CaYAu₂Sn₂ [P3̄m1] (lattice parameters set to CaYCu₂Sn₂ values) was studied in HSE06, where its calculated energy band gap equals 0.00 eV. Within TPSS, cubic perovskite rubidium calcium hydride (+2.4% (001) biaxial strain, out-of-plane dimension fixed) is found to have a calculated energy band gap of 3.68 eV.